Simulation summary

## clean, distorted cubic TaN(100) surface, C atom (in C3H10NSi; bonded to 3 H and Si; one of 2 alike) of reacted SiMe3(NHSiMe3) (split into C3H10NSi (on Ta) and C3H9Si (on Ta)), coverage 0.65 per nm²
r2SCAN+rVV10 results
remark: the thin slab distorts; the surface is metastable, as it has a lower form; other products may be lower
C–H bond length: 1.09 Å
C–Si bond length: 1.87 Å
height relative to the topmost heavy atom of the surface before adsorption: 4.3 Å

## amorphous InGaZnO4 with 6.9 OH groups/nm², C atom (in C4H10Al; bonded to 2 H, C and Al; C-C 1.53 Å, C-Al 1.97 Å) of reacted AlEt3 (split into C4H10Al (on O) and C2H5 (on Ga)), coverage 0.86 per nm²
r2SCAN+rVV10 results
remark: one small patch, and a learned potential made the glass; the surface is metastable, as it has a lower form; other products may be lower
C–H bond length: 1.10 Å
height relative to the topmost heavy atom of the surface before adsorption: 1.5 Å

## adsorbate-free Mo (110) facet, C atom (in C4H9S; bonded to 2 H, C and S) of reacted BuSH (split into C4H9S (on Mo) and H (on Mo)), coverage 0.89 per nm²
r2SCAN+rVV10 results
remark: other products may be lower
C–H bond length: 1.09 Å
d(C–C): 1.52 Å
C–S bond length: 1.86 Å
height relative to the topmost heavy atom of the surface before adsorption: 3.6 Å

## gaseous ethoxytrimethylsilane (SiMe3(OEt)), C atom (bonded to 3 H and C), isolated molecule
r2SCAN+rVV10 results
C–H bond length: 1.09 Å
d(C–C): 1.51 Å

## hydroxylated monoclinic HfO2(-111), with 2.3 terminal OH and 2.3 bridging OH per nm², C atom (bonded to 2 H, C and P) of intact adsorbed BuPO3H2, coverage 0.76 per nm²
r2SCAN+rVV10 results
remark: at best metastable, as a reacted form is lower
C–H bond length: 1.09 Å
d(C–C): 1.54 Å
C–P bond length: 1.79 Å
height relative to the topmost heavy atom of the surface before adsorption: 3.0 Å

## Si, complex formed by interstitial H and a substitutional C impurity, charge -1, C3v symmetry
RPBE at r2SCAN's lattice results
bond length r(C–H) at the defect centre (64-site cell, one-point Brillouin-zone sampling): 1.145 Å

## dried non-crystalline SiO2 with strained, surface-exposed Si and free OH at an areal density of 1.4 nm⁻², C atom (bonded to 3 H and C; 0.9 Å above the adsorbate-free surface's top heavy atom) of intact adsorbed iPrOH, coverage 0.69 per nm²
r2SCAN+rVV10 results
remark: one small patch, and a learned potential made the glass; the surface is metastable, as it has a lower form; at best metastable, as a reacted form is lower
C–H bond length: 1.09 Å
d(C–C): 1.51 Å

## sapphire (Al2O3), complex formed by interstitial H and O-site C, charge +3, C1 symmetry
r2SCAN meta-GGA results
length of the defect's C-H bond: 1.063 Å
total spin moment m_spin: 0 Bohr magnetons

## pristine TiN(100), C atom (bonded to H and 2 C; one of 3 alike) of intact adsorbed (benzene)(1,3-cyclohexadiene)ruthenium, coverage 0.86 per nm²
r2SCAN+rVV10 results
remark: partly dissociated, with a bond stretched by over 18%
C–H bond length: 1.09 Å
shortest C–C bond length: 1.37 Å
longest C–C bond: 1.44 Å
height relative to the topmost heavy atom of the surface before adsorption: 2.9 Å

## adsorbate-free Cu (111) facet, C atom (bonded to H and 2 C; one of 5 alike) of intact adsorbed PhSH, coverage 1.14 per nm²
r2SCAN+rVV10 results
C–H bond length: 1.08 Å
d(C–C): 1.39 Å
height relative to the topmost heavy atom of the surface before adsorption: 3.0 Å

## gaseous vinyltrimethylsilane (SiMe3(vinyl)), C atom (bonded to 2 H and C), isolated molecule
r2SCAN+rVV10 results
C–H bond length: 1.09 Å
d(C–C): 1.33 Å

## adsorbate-free Ru (0001) facet, C atom (in C6H14N; bonded to H, N and 2 C; one of 2 alike) of the adsorbed product of the step SiH3(NiPr2) → SiH3* + NiPr2*, coverage 0.99 per nm²
r2SCAN+rVV10 results
remark: the product may have lower forms
C–H bond length: 1.12 Å
C–N bond length: 1.47 Å
d(C–C): 1.53 Å
height relative to the topmost heavy atom of the surface before adsorption: 2.8 Å

## gaseous diethylzinc (ZnEt2), C atom (bonded to 2 H, C and Zn; one of 2 alike), isolated molecule
r2SCAN+rVV10 results
C–H bond length: 1.10 Å
d(C–C): 1.53 Å
C–Zn bond length: 1.93 Å

## Ir(111) surface with a 1/4 ML (2×2) oxygen overlayer in fcc hollow sites, C atom (in C4H10Al; bonded to 2 H, C and Al) of reacted AlEt3 (split into C4H10Al (on Ir and O) and C2H5 (on O)), coverage 0.98 per nm²
r2SCAN+rVV10 results
remark: other products may be lower
C–H bond length: 1.10 Å
d(C–C): 1.53 Å
C–Al bond length: 1.96 Å
height relative to the topmost heavy atom of the surface before adsorption: 2.5 Å

## gaseous trihydrido(trimethylamine)aluminium (AlH3(NMe3)), C atom (bonded to 3 H and N; one of 3 alike), isolated molecule
r2SCAN+rVV10 results
C–H bond length: 1.09 Å
C–N bond length: 1.48 Å

## pristine RuAl(110), C atom (in CH3Ga; bonded to 3 H and Ga) of reacted GaMe3 (split into CH3Ga (on Ru), CH3 (on Ru) and CH3 (on Al and Ru)), coverage 1.00 per nm²
r2SCAN+rVV10 results
remark: other products may be lower
C–H bond length: 1.09 Å
C–Ga bond length: 1.95 Å
height relative to the topmost heavy atom of the surface before adsorption: 3.9 Å

## gaseous triisopropoxooxovanadium (VO(OiPr)3), C atom (bonded to 3 H and C; one of 6 alike), isolated molecule
r2SCAN+rVV10 results
C–H bond length: 1.09 Å
d(C–C): 1.52 Å

## bare W(110), C atom (bonded to H and 2 N, and to W of the surface) of intact adsorbed imidazole, coverage 0.88 per nm²
r2SCAN+rVV10 results
C–H bond length: 1.10 Å
length of the shortest carbon–nitrogen bond: 1.46 Å
longest C–N bond length: 1.51 Å
C–W bond length to the surface: 2.21 Å
height relative to the topmost heavy atom of the surface before adsorption: 2.0 Å

## zinc-blende GaAs (F-43m), C on As's site next to interstitial H, charge 0, C3v symmetry
PBEsol at r2SCAN's lattice results
bond length r(C–H) at the defect centre (64-site cell, one-point Brillouin-zone sampling): 1.121 Å